TlBSe3 (Cc); DFT-r2SCAN; electron effective mass at 13° from the normal to the ab plane 0.27 m₀; me*[010] 0.43 m₀; effective mass mn* for electrons 13° away from the a axis 0.79 m₀
MnFe2F8 (I-42m); r2SCAN+U; conduction-band effective mass parallel to the ab plane 47 m₀
SnSr7N6 (Pbcn); DFT-r2SCAN; me*[010] 0.27 m₀; electron effective mass along c 0.29 m₀; effective electron mass in the a direction 0.29 m₀
Sc2Sr2O5 (C2/m); DFT-r2SCAN; me* (23° from a*) 0.73 m₀; effective mass mn* for electrons 23° away from the c axis 0.99 m₀; me*[010] 1.2 m₀
Na2AsTe2 (P2_12_12_1); r2SCAN+rVV10; electron effective mass along c 0.71 m₀; effective electron mass in the a direction 0.85 m₀; me*[010] 2.9 m₀
RbNa2ScBr6 (R3); r2SCAN+rVV10; conduction-band effective mass parallel to the ab plane 32 m₀; electron effective mass along c 12 m₀
α-K2Te2; r2SCAN+rVV10; conduction-band effective mass parallel to the ab plane 6.6 m₀; electron effective mass along c 0.086 m₀
Er2Mo3O10(SeO3)2·H2O (P21/m); DFT-r2SCAN; me*[010] 0.67 m₀; effective electron mass in the a direction 26 m₀
C6H4Cl2N2O (C2/c); r2SCAN+rVV10; me*[010] 2.8 m₀; effective mass mn* for electrons 5° away from the c axis 25 m₀
AgZnBr3 (C2/m); r2SCAN+rVV10; me*[010] 0.26 m₀; electron effective mass at 3° from the normal to the ab plane 0.28 m₀; effective mass mn* for electrons 3° away from the a axis 0.37 m₀
Cd2HgCl6 (C2/m); r2SCAN+rVV10; me*[010] 0.43 m₀; me* (6° from a*) 0.49 m₀; effective mass mn* for electrons 6° away from the c axis 0.53 m₀
Tl3K2Cl5 (C2/m); r2SCAN+rVV10; me*[010] 0.45 m₀; effective mass mn* for electrons 2° away from the c axis 1.1 m₀; me* (2° from a*) 13 m₀
C10H20ClNO3 (Cc); r2SCAN+rVV10; me* along [101] 43 m₀
Zn2(TeO3)Cl2 (Pccn); r2SCAN+rVV10; me*[010] 4.1 m₀; electron effective mass along c 6.1 m₀; effective electron mass in the a direction 11 m₀
BaKAsS3 (P2_1/c); r2SCAN+rVV10; electron effective mass along a direction 4° from [10−1] 1.2 m₀; me*[010] 2.3 m₀; electron effective mass along a direction 4° from [101] 4.0 m₀
YCrB2O6 (R-3); r2SCAN+U; conduction-band effective mass parallel to the ab plane 1.9 m₀; electron effective mass along c 2.1 m₀